Simulation summary

According to r²SCAN, the LaRhPdIn2(100) surface [No. 129] (9.1 Å film) has a γ_surf of 0.9 J m-2. According to MACE-MPA-0 (machine-learned potential), the C_N defect in YZr4N4 [No. 87] (1 in 16) has a substitution energy E_sub of 1.7 eV. According to r²SCAN, the I_S defect (site 2 of 3) in copper thiophosphate [No. 31] (3.12% I) has a lattice parameter a of 7.240 Å, a lattice parameter b of 6.309 Å, a c lattice constant of 6.114 Å, an average of the 4 shortest interatomic distances from the doping site of 2.613 Å and a change in cell volume per atom of 1.816 %. At the r²SCAN level, N substituting for S in Sc5Sb3S [P-31m] (1 in 6) shows a substitution energy E_sub of 0.6 eV.